compound & symmetry & system & method & remark & result \\
\hline
K2TlTaSe4 & I-42m, tetragonal & - & DD-r2SCANH & - & calculated smallest direct gap 3.626 eV \\
Y2FeZnC & P4/mmm, tetragonal & +1.2% axial strain in the [110] direction & PBEsol & - & volume 17.5 Å³/atom \\
RuRh4Al5 & P4/mmm, tetragonal & - & r²SCAN & - & lowest optical phonon at the zone centre (negative if imaginary) 81.32 cm⁻¹ \\
HgMg3S2Te2 & Cm & - & PET-OMat-S (machine-learned potential) & - & volume 29.0 Å³/atom \\
In4AlN4Sb & R3m, rhombohedral & - & optB88-vdW & doubtful & density of states within about 0.2 eV of the Fermi level 0.173 states/eV per atom \\
Ag2ZnIn & I-4m2, tetragonal & - & PBEsol & - & bulk modulus 92 GPa \\
PNO & Cc, monoclinic & - & evGW0@r2SCAN & - & calculated band gap 7.97 eV \\
ZrTi3Fe2Al6 & R3m, rhombohedral & - & PBEsol & - & formation energy -0.39 eV/atom \\